Computed values

Task: estimate the BEEF-vdW result for a (001)-oriented surface of SrN (strontium mononitride) (C2/m, #12) (6.6 Å slab) (remark: doubtful: it includes the strain energy of another functional's geometry).
Answer: specific surface energy 0.52 J/m^2

Task: estimate the r²SCAN+D3(BJ)-ATM result for GaAlNP (110) (Pmc2$_{1}$, #26) (15.2 Å slab).
Answer: specific surface energy 0.92 J/m^2

Task: estimate the LDA result for the (110) surface of La2Ni2Au (Cmmm) (11.3 Å film) (remark: doubtful: it includes the strain energy of another functional's geometry).
Answer: specific surface energy 1.35 J/m^2

Task: estimate the vdW-DF3-opt1 result for Nb$_{6}$MoRu (100) (I4/mmm, #139) (11.3 Å slab) (remark: doubtful: it includes the strain energy of another functional's geometry).
Answer: specific surface energy 2.70 J/m^2

Task: estimate the rev-vdW-DF2 result for Fe$_{3}$Pt$_{2}$Pd (101) (P4/mmm, #123) (10.4 Å slab) (remark: doubtful: it includes the strain energy of another functional's geometry).
Answer: specific surface energy 2.37 J/m^2

Task: estimate the PBEsol result for the (10-10) surface of CoPt (P-3m1) (4.6 Å film) (remark: doubtful: the cells may differ in a second way, such as a distortion that only some of them made, so their differences needn't come from the stated change).
Answer: specific surface energy 1.99 J/m^2

Q: What does PBEsol give for CdSnWO$_{6}$ (100) (P4$_{2}$nm, #102) (7.3 Å slab)?
A: The specific surface energy is 0.88 J/m^2.

Task: estimate the LDA result for NaBC (11$\bar{2}$0) (P6$_{3}$/mmc, #194) (4.2 Å slab) (remark: doubtful: it includes the strain energy of another functional's geometry).
Answer: specific surface energy 2.02 J/m^2

Task: estimate the PET-OMat-S (machine-learned potential) result for the (110) surface of ScCoPtGa (F-43m) (6.5 Å film).
Answer: specific surface energy 1.32 J/m^2

Q: What does r2SCAN give for Pd$_{5}$Ag$_{4}$Zn (110) (P4/mmm, #123) (4.0 Å slab)?
A: The specific surface energy is 1.37 J/m^2.

Q: What does SevenNet-0 (machine-learned potential) give for GaAl$_{2}$N$_{3}$ (010) (Cc, #9) (9.4 Å slab)?
A: The specific surface energy is 1.93 J/m^2.

Q: What does PET-OMAD-S (machine-learned potential) give for Ba$_{4}$N$_{2}$HBr (11$\bar{2}$0) (R$\bar{3}$m, #166) (10.0 Å slab)?
A: The specific surface energy is 0.47 J/m^2.

Q: What does PBEsol give for CsCo$_{2}$S$_{2}$ (100) (I4/mmm, #139) (5.6 Å slab)?
A: The specific surface energy is 0.66 J/m^2.

Q: What does PET-OMAD-S (machine-learned potential) give for WPt$_{5}$Zn$_{4}$ (101) (P4/mmm, #123) (5.5 Å slab)?
A: The specific surface energy is 1.68 J/m^2.

Q: What does HSE06 give for ordered Ga$_{0.6}$Al$_{0.4}$P$_{0.8}$Sb$_{0.2}$ (010) (Cm, #8) (7.9 Å slab)?
A: The specific surface energy is 0.77 J/m^2.

Q: What does SevenNet-l3i5 (machine-learned potential) give for elpasolite Rb$_{2}$NaNiF$_{6}$ (110) (5.9 Å slab)?
A: The specific surface energy is 0.41 J/m^2.

Task: estimate the MACE-MPA-0 (machine-learned potential) result for Ni$_{2}$Zn$_{2}$Ge (10$\bar{1}$0) (P$\bar{3}$m1, #164) (10.2 Å slab).
Answer: specific surface energy 1.44 J/m^2

Task: estimate the r²SCAN+SOC result for YFeIrSi$_{2}$ (100) (I$\bar{4}$m2, #119) (4.0 Å slab).
Answer: specific surface energy 1.88 J/m^2

Task: estimate the r²SCAN+SOC result for RhSn$_{4}$ (101) (P4/nbm, #125) (8.5 Å slab) (remark: doubtful: it includes the strain energy of another functional's geometry).
Answer: specific surface energy 0.62 J/m^2

Task: estimate the r²SCAN+SOC result for Pd$_{2}$Cu (101) (I4/mmm, #139) (13.2 Å slab) (remark: doubtful: it includes the strain energy of another functional's geometry).
Answer: specific surface energy 1.80 J/m^2

Task: estimate the SCAN result for hexagonal lithium iodate (10$\bar{1}$0) (18.7 Å slab) (remark: doubtful: it includes the strain energy of another functional's geometry).
Answer: specific surface energy 0.54 J/m^2

Q: What does MACE-MPA-0 (machine-learned potential) give for AgGaSTe (010) (Cc, #9) (8.4 Å slab)?
A: The specific surface energy is 0.23 J/m^2.

Q: What does MS1 give for the (110) surface of MgNbOsGa (F-43m) (19.9 Å film) (remark: doubtful: it includes the strain energy of another functional's geometry)?
A: The specific surface energy is 2.06 J/m^2.

Task: estimate the r²SCAN+SOC result for the (010) surface of CsKC2 (Pnma) (8.8 Å film) (remark: doubtful: it includes the strain energy of another functional's geometry).
Answer: specific surface energy 0.30 J/m^2

Q: What does vdW-DF-C09 give for the (101) surface of Mg4AlSn (P4/mmm) (15.4 Å film) (remark: doubtful: it includes the strain energy of another functional's geometry)?
A: The specific surface energy is 0.75 J/m^2.

Q: What does HSE06 give for the (11-20) surface of CoNi2Zn (R-3m) (6.3 Å film) (remark: doubtful: it includes the strain energy of another functional's geometry)?
A: The specific surface energy is 1.28 J/m^2.

Q: What does PET-MAD-S 1.6 (machine-learned potential) give for HgIn$_{4}$P$_{4}$S (11$\bar{2}$0) (R3m, #160) (6.2 Å slab)?
A: The specific surface energy is 0.68 J/m^2.

Q: What does LDA give for YZn$_{3}$ (001) (Pnma, #62) (14.9 Å slab) (remark: doubtful: it includes the strain energy of another functional's geometry)?
A: The specific surface energy is 1.40 J/m^2.

Q: What does r2SCAN give for SrVO$_{3}$ (010) (P2$_{1}$/m, #11) (5.9 Å slab)?
A: The specific surface energy is 0.76 J/m^2.

Q: What does PET-OMat-S (machine-learned potential) give for CrRu$_{3}$ (100) (Imm2, #44) (6.7 Å slab)?
A: The specific surface energy is 2.92 J/m^2.

Q: What does r²SCAN+rVV10 give for beta-nickel(II) pyrophosphate (110) (5.0 Å slab) (remark: not the ground state; doubtful: it includes the strain energy of another functional's geometry)?
A: The specific surface energy is 0.91 J/m^2.

Task: estimate the PET-OMAD-S (machine-learned potential) result for Ti$_{5}$VRh$_{6}$ (001) (Immm, #71) (6.0 Å slab).
Answer: specific surface energy 2.22 J/m^2